First-principles data

formula & space group & theory & result \\
\hline
Sn2Ni2La & P21/m & DFT-r2SCAN & calculated density 8.08 g/cm^3; decomposition energy ΔEd (compound minus competing phases) -17 meV/atom; cohesive energy per atom 4.53 eV per atom; electronic DOS g(EF) 0.61 per eV per atom \\
CrPtNa4Se4 & P21 & DFT-PBE & calculated density 4.62 g/cm^3; decomposition energy ΔEd (compound minus competing phases) 84 meV/atom; cohesive energy per atom 3.22 eV per atom \\
Zn5Au8Pd2Zr5 & I4/mmm & DFT-PBE & calculated density 11.93 g/cm^3; decomposition energy ΔEd (compound minus competing phases) 18 meV/atom; cohesive energy per atom 3.93 eV per atom; electronic DOS g(EF) 0.55 per eV per atom \\
CuK2Sb & Cmcm & r²SCAN+rVV10 & calculated density 3.45 g/cm^3; decomposition energy ΔEd (compound minus competing phases) 30 meV/atom; cohesive energy per atom 2.58 eV per atom \\